Computed values

scalar-relativistic r²SCAN run on an isolated pair of neutral Be and Pt atoms, lowest electronic state found, spin-unrestricted finished: expectation value of S² (0.45 Å apart) = 0.00, expectation value of S² (0.5 Å apart) = 0.00, expectation value of S² (0.6 Å apart) = 0.00, expectation value of S² (0.7 Å apart) = 0.00, expectation value of S² (0.8 Å apart) = 0.00, expectation value of S² (0.9 Å apart) = 0.00